Calculated properties

With HSE06 on r2SCAN geometries, we obtain for Se-substituted 3C-SiC (F-43m) at a doping level of 1.5×10²¹ atoms/cm³ (3.12% of Si lattice positions) (non-SOC calculation, ordered array of charge-neutral dopants, undoped r2SCAN cell parameters, dopant point group -43m) (remark: this method missed its lab check; another form is close in energy, and other methods may prefer it) a calculated change in the band gap (undoped host with as many electrons in jellium) of -0.103 eV, an optical effective mass (undoped host with as many electrons in jellium) of 0.393 m_e and a unscreened plasma energy (undoped host with as many electrons in jellium) of 3.25 eV. Calculations on an In atom (neighbours O at 2.10, 2.14, 2.17, 2.25 and 2.33 Å; H at 1.90 Å; nearest metal In at 3.05 Å; 1.9 Å from the defect) at interstitial H (charge -1; as H on metal; nearest metals In at 1.9 Å, In at 2.0 Å, Zn at 2.3 Å, Zn at 2.8 Å and In at 3.2 Å) in amorphous 3:1:2 indium-gallium-zinc oxide with LAK on r2SCAN geometries (remark: such values missed their lab check, which had only other elements; a learned potential made the glass; usually not the lowest form at this charge) yield a quadrupole coupling C_Q of ¹¹⁵In of -180 MHz and a field-gradient asymmetry η of 0.86. Calculations on SiH4 adsorbed on the Si-terminated NbSi2(10-12) surface pre-covered by 5.2 I nm⁻² (lateral cell area: 1.53 nm²) with RPBE//rev-vdW-DF2 (remark: a rough estimate, and no saddle) yield an energy to press the molecule through the layer, relative to the gas of 1.04 eV. With DFT-r2SCAN, we obtain for silicon at the Σ19 (331)[1-10] symmetric tilt grain boundary in fcc aluminum (segregant areal density 1.15 nm^-2) (remark: this method missed its lab check) a segregation energy from its most stable site in bulk Al (negative if bound) (most stable site) of -0.34 eV. Calculations on Zn on Al's site near the interface of amorphous Al2O3 on amorphous InGa3Zn2O8 (0.2 Å into the amorphous Al2O3 from interface 2, at a site bonded to 4 O) with HISS (remark: one site in one model; involves a charge at which the stack's own anions bond to each other; the same calculation in HSE06 missed its lab check) yield a transition level above valence band of amorphous InGa3Zn2O8 (+1/-1) of 2.00 eV. Calculations on a C atom (bonded to 2 H, C and Zn; one of 2 alike) of intact adsorbed ZnEt2 on amorphous InGaZnO4 with a surface OH density of 6.9 nm⁻² (at a coverage of 0.43/nm²) with PBEsol ΔSCF on r2SCAN+rVV10 geometries (remark: its lab check passed, but had no case like this; one small patch, and a learned potential made the glass; the surface is metastable, as it has a lower form) yield a core-level C 1s binding energy (from the vacuum level of the adsorbate-free surface, calibrated to one measured line) of 288.29 eV. With LAK on r2SCAN geometries, we obtain for an O atom (bonded to 1 In, 1 Ga and 1 Zn; to 2 In and 1 Ga without the defect; 3.62 Å from the defect) at interstitial H (charge -1; as a hydroxyl; nearest metals Ga at 2.4 Å, Ga at 2.5 Å, Ga at 2.6 Å, Ga at 3.0 Å and In at 3.1 Å) in amorphous In-Ga-Zn oxide (In:Ga:Zn = 1:4:1) (remark: such values missed their lab check; a learned potential made the glass; metals trap two of the electrons, and in HSE06 such forms are almost never as stable as charge +1) a quadrupole coupling C_Q of ¹⁷O of 4.64 MHz. With DFT-HSE06, we obtain for substrate-free 1L 2H-MoTe2 with one Ge adatom (remark: a charge is only barely stable) a most stable charge with Fermi level in mid gap of 0.00 e, a highest stable charge of 2 e and a lowest stable charge of -1 e.